We ran BEEF-vdW on PdHgIn4 (space group R-3m) and found that its near-Fermi-level density of states (DOS, window half-width ≈ 0.4 eV) is 0.367 states/eV per atom.
When Ni12AlP3 (space group P4/mmm) (6 GPa) is calculated with PBEsol, the near-Fermi-level density of states (DOS, window half-width ≈ 0.4 eV) is 0.718 states/eV per atom.
We ran PBEsol on HfTiPd4 (space group P4/mmm) and found that its near-Fermi-level density of states (DOS, window half-width ≈ 0.4 eV) is 0.608 states/eV per atom and its total energy with respect to the Cmmm-ordered phase is 1.787 meV per atom.
We ran r2SCAN on Ga2SbNAs2 (space group P3m1) (using the Ga2AlNAs2 cell parameters) and found that its near-Fermi-level density of states (DOS, window half-width ≈ 0.4 eV) is 0.356 states/eV per atom.